DFT results

[r²SCAN] Ta3AsO10 (space group P1): shear modulus = 90 GPa, Young's modulus = 224 GPa
[r²SCAN] Hf2BeGe3Se (space group P4/nmm, No. 129): shear modulus = 81 GPa, Young's modulus = 199 GPa
[r2SCAN+rVV10] Tl4ZrTe4 (space group R-3, No. 148): shear modulus = 8 GPa, Young's modulus = 22 GPa
[r²SCAN] WPt2 (space group P63/mmc, No. 194): shear modulus = 45.3 GPa, Young's modulus = 129 GPa
[r2SCAN+U] Ni16Si7PoO32 (space group R3m, No. 160): shear modulus = 86 GPa, Young's modulus = 227 GPa
[r2SCAN+rVV10] In4Te3Se (space group P2/c, No. 13): shear modulus = 16 GPa, Young's modulus = 44 GPa
[r²SCAN] Li23Zr12N23 (space group P31m, No. 157): shear modulus = 111 GPa, Young's modulus = 263 GPa
[r²SCAN] CoIrSi2 (space group P21/m, No. 11): shear modulus = 119 GPa, Young's modulus = 304 GPa
[r²SCAN] Sr3Ca3RhPd2 (space group Pnma, No. 62): shear modulus = 15 GPa, Young's modulus = 40 GPa
[r²SCAN] Pt13B2 (space group P-1): shear modulus = 61 GPa, Young's modulus = 170 GPa
[r²SCAN] ε-Zn(OH)2: shear modulus = 17 GPa, Young's modulus = 46 GPa
[r²SCAN] CuVS3 (space group Pnma, No. 62): shear modulus = 25 GPa, Young's modulus = 64 GPa
[r2SCAN+rVV10] BaAl2Sb2 (space group P63/mmc, No. 194): shear modulus = 29 GPa, Young's modulus = 72 GPa
[r²SCAN] NaNbN2 (space group P21/c, No. 14): shear modulus = 74 GPa, Young's modulus = 168 GPa
[r2SCAN+U] Zn4Fe2O7 (space group P2/m, No. 10): shear modulus = 22 GPa, Young's modulus = 58 GPa
[r2SCAN+rVV10] TlSbO3 (space group P-31c, No. 163): shear modulus = 26 GPa, Young's modulus = 65 GPa